HSE06 run on YInO3 [Pnma], (001) surface, 10.9 Å film finished: calculated minimum vertical band gap = 3.369 eV